Calculated properties

We ran PBEsol on a kink in the step along [010] on the (100) surface of titanium nitride in Fm$\bar{3}$m (unreconstructed, from the vicinal (21 -1 5) surface with kinks 10.5 Å apart and terraces 8.8 Å wide, the sort of kink that has 0.5 more N atoms than the crystal and its terraces would have, mean over the Ti atoms with 5 neighbours within 2.53 Å) and found that its outward displacement from the bulk site (normal to the vicinal surface) is -0.14 Å, its mean change in its bond lengths from the bulk is -1.9 % and its centre of its occupied d states (relative to the Fermi level) is -3.61 eV.
We ran unimolecular rate theory on ωB97M(2)//PBE0-D3(BJ) on gaseous CoH(PF3)4 (10 Pa in 100 Pa of N2) (remark: the same calculation in ωB97M-V missed its lab check on main-group rates) and found that its log10 of an upper bound on the total one-step unimolecular decomposition rate in s⁻¹ (100 °C) is -12.8, its log10 of an upper bound on the total one-step unimolecular decomposition rate in s⁻¹ (200 °C) is -5.7, its log10 of an upper bound on the total one-step unimolecular decomposition rate in s⁻¹ (300 °C) is -1.1, its log10 of an upper bound on the total one-step unimolecular decomposition rate in s⁻¹ (400 °C) is 2.1 and its temperature at which an upper bound on the total one-step unimolecular decomposition rate reaches 0.01 s⁻¹ is 280 °C.
When gaseous n-C3F7⁺ (singlet, cation of: heptafluoropropyl radical) is calculated with ωB97X-D3(BJ), the zero-point energy is 1.048 eV.
We ran PBEsol on NiAs-type IrSn and found that its lattice constant a is 3.9813 Å and its lattice constant c is 5.5925 Å. Experimentally, it has a = 3.98 Å (B8_1).
We ran ωB97X-D3(BJ) on gaseous Ir(SiH3)⁺ (doublet, rearranged, cation of: (silyl)iridium) and found that its zero-point energy is 0.645 eV, its lowest harmonic wavenumber is 124 cm-1 and its highest harmonic wavenumber is 2393 cm-1.
When the gas-phase dissociative ionization e⁻ + CuHCl → CuH + Cl⁺ + 2 e⁻ is calculated with PBE0-D3(BJ)//ωB97X-D3(BJ) (remark: not checked against measurements; the double hybrid and the other functionals disagree), the thermochemical threshold energy at 0 K is 15.52 eV.
When O interstitial in a TiN(001)/amorphous HfO$_2$/TiN(001) stack with 5.2 additional O per nm² (depth in electrode 2.3 Å (from interface 1), sheet density 8.6×10¹³ cm⁻²) is calculated with PBEsol (remark: one site in one model; the defect moves or rebonds away from this site; not checked against measurements), the formation energy at the electrode's Fermi level (against O2 molecules) is 0.32 eV.
When an In atom (in C6H20InN3; bonded to 3 N, and to 2 O of the surface) of reacted In(NMe2)3 (turned into C6H20InN3 (with H2 from the slab, on O)) on silanol-terminated SiO$_2$ (α-cristobalite, (101) face) with 4.9 single ≡Si–OH sites per nm² (adsorbate coverage of 0.61 per nm²) is calculated with r2SCAN+rVV10 (remark: other products may be lower), the shortest bond length In-N is 2.15 Å, the longest bond length In-N is 2.46 Å, the shortest bond length In-O (to the surface) is 2.03 Å, the longest bond length In-O (to the surface) is 2.10 Å and the height above the adsorbate-free surface's top heavy atom is 1.0 Å.